BEEF-vdW gives an ultrathin sheet of Ag2WSe4 a VBM depth below vacuum of 5.4 eV.
HSEsol gives the (100) surface of SrSiAs2O8 in C2/m (3.9 Å film) a VBM depth below vacuum of 6.6 eV.